With transition-state theory on optB88-vdW//r2SCAN+rVV10, we obtain for the reaction O-H* + HfCp(OMe)3 → O-Hf(C5H5)(OMe)2* + MeOH (HfCp(OMe)3 = (cyclopentadienyl)trimethoxohafnium) at a full inhibitor layer of bis(dimethylamino)dimethylsilane (bound by SiMe2(NMe2)2 + H* → SiC4H12N* + C2H7N; 1.7 per nm²) on amorphous HfO₂ surface with an OH density of 6.7 nm⁻² (1.19 nm² supercell, gas pressure 10 Pa) (remark: not checked against measurements; from a constrained structure, not a true saddle; includes a rearrangement of the surface; one patch of a glass that a learned potential made; the top may be a constrained point on the way into the layer; with estimated vibrations) a common logarithm of the forward reaction rate coefficient (per second, from the adsorbed state) at 250 °C of 0.2. Calculations on the reaction Hf(NMe2)4 → C8H23HfN4* + H* (by C-H scission, on the surface's metal atoms; Hf(NMe2)4 = tetrakis(dimethylamido)hafnium) at a full inhibitor layer of butanethiol (bound by BuSH → C4H9S* + ½ H2; 5.3 per nm²), less one molecule per cell, on W(110), with half a layer of O in threefold hollows (2×1) (1.70 nm² cell) with optB88-vdW//r2SCAN+rVV10 (remark: not checked against measurements; the reference layer relaxed to a lower form) yield a TS energy relative to separated reactants of 1.13 eV, an E_TS − E_IS, with the adsorbed state as initial state (IS) of 1.97 eV and a ΔE‡ shift of the TS level by the inhibitor (inhibited − uninhibited, best site on each) of 3.30 eV. With optB88-vdW//r2SCAN+rVV10, we obtain for an inhibitor layer of CF3C2H4SH (bound by CF3C2H4SH → C3H4SF3* + ½ H2) on TiN (100), bare (supercell area of 1.78 nm²) (remark: r2SCAN+rVV10 missed its lab check on layers' densities and losses; its electronic state is in doubt; the full layer is bonded otherwise than a lone molecule) a number of molecules per unit area at saturation (until sites run out or further molecules gain over 0.7 eV less than the first) of 5.6 molecules per nm². Calculations on methoxo(methyl)bis(methylcyclopentadienyl)hafnium adsorbed on Si(100)-(2×1), with one NH2 and one H on each dimer, and every NH2 on the same side of the row (1.18 nm² cell) with ωB97M-V//r2SCAN+rVV10 (remark: not checked against measurements; crowded by its periodic images) yield an energy of molecular adsorption, with negative values meaning bound of -0.93 eV. With HSE06-D3(BJ)//r2SCAN+rVV10, we obtain for the reaction Ru(EtCp)2 → Ru(EtCp)* + EtCp* (opening one of the surface's Si-N bonds; Ru(EtCp)2 = bis(ethylcyclopentadienyl)ruthenium) on amorphous Si3N4 with 4.3 F and 4.3 NH per nm² (1.16 nm² cell) (remark: r2SCAN+rVV10 missed its lab check on barriers; its edge-sharing tetrahedra may be unusually reactive; one patch of a glass that a learned potential made; the slab has a lower form) a TS energy relative to separated reactants of 2.00 eV. Calculations on Mo(CO)6 adsorbed on a full inhibitor layer of 3-hexyne (bound by hexyne → C6H9* + ½ H2; 3.3 per nm²), less one molecule per cell, on pristine Mo(110) (supercell area of 1.54 nm²) with rev-vdW-DF2//r2SCAN+rVV10 (remark: not checked against measurements) yield an energy of molecular adsorption, with negative values meaning bound of -0.34 eV. With rev-vdW-DF2//r2SCAN+rVV10, we obtain for the reaction AlEt3 → AlEt2* + Et* (AlEt3 = triethylaluminium) at a full inhibitor layer of butanethiol (bound by BuSH → C4H9S* + ½ H2; 5.7 per nm²), less one molecule per cell, on bare Ru(0001) (1.57 nm² cell) (remark: not checked against measurements; the top may be a constrained point on the way into the layer) a TS energy relative to separated reactants of 0.41 eV. With transition-state theory on HSE06-D3(BJ)//r2SCAN+rVV10, we obtain for the reaction O-[C6H15Si]* + HfCl4 → O-HfCl3* + [C6H15Si]Cl at a full inhibitor layer of (tert-butyl)(dimethylamino)dimethylsilane (bound by SiMe2(tBu)(NMe2) + H* → SiC6H15* + C2H7N; 2.1 per nm²) on amorphous SiO₂ surface with an OH density of 4.1 nm⁻² (1.45 nm² supercell, gas pressure 10 Pa) (remark: not checked against measurements; one patch of a glass that a learned potential made; the slab has a lower form; with estimated vibrations) a common logarithm of the forward reaction rate coefficient (per second, from the adsorbed state) at 250 °C of -11.0. Calculations on the reaction Ru(PhEt)(Et-chd) → Ru(Et-chd)* + PhEt* (Ru(PhEt)(Et-chd) = (1-ethyl-1,4-cyclohexadiene)(ethylbenzene)ruthenium) on pristine Cu(111) (supercell area of 1.48 nm²) with rev-vdW-DF2//r2SCAN+rVV10 (remark: r2SCAN+rVV10 missed its lab check on barriers; the saddle may be that of another motion) yield an E_TS − E_IS, with the adsorbed state as initial state (IS) of 0.90 eV and a TS energy relative to separated reactants of -0.03 eV. With transition-state theory on rev-vdW-DF2//r2SCAN+rVV10, we obtain for the reaction Ru(chd)(CO)2* + H2 → Ru(chd)(CO)2(H2) (which leaves the surface) on amorphous Ta2O5 with 4.7 OH per nm², carrying the product of Ru(chd)(CO)3 → Ru(chd)(CO)2* + CO (1.27 nm² cell, gas at 10 Pa) (remark: not checked against measurements; one patch of a glass that a learned potential made; the precursor's own reaction is doubtful; the slab has a lower form) an Arrhenius activation energy for product desorption into the gas phase at 250 °C of 0.71 eV and a log10 of the rate coefficient for desorption of the gaseous product in s⁻¹ at 250 °C of 11.0.